Computed values

Task: estimate the r²SCAN+rVV10 result for 2H-MoSe2 (P63/mmc) with Nb on 2% of the Mo sites (3.2×10²⁰ cm⁻³) (bulk layered crystal, periodic array of neutral dopants, at the undoped r2SCAN+rVV10 lattice, site symmetry -6m2) (remark: not checked against measurements).
Answer: mean radius R_1 of the first coordination shell of Nb 2.569 Å, distance of Nb from the ideal lattice position 0.00 Å and average nearest-neighbor distance of the replaced atom in the undoped crystal 2.530 Å

Task: estimate the r²SCAN+rVV10 result for 2H-phase WS2 (P63/mmc) with 4.17% Nb-for-W substitution (dopant concentration 7.7×10²⁰ cm⁻³) (bulk layered crystal, periodic array of neutral dopants, at the undoped r2SCAN+rVV10 lattice, site symmetry -6m2) (remark: not checked against measurements).
Answer: mean radius R_1 of the first coordination shell of Nb 2.446 Å, distance of Nb from the ideal lattice position 0.00 Å and average nearest-neighbor distance of the replaced atom in the undoped crystal 2.409 Å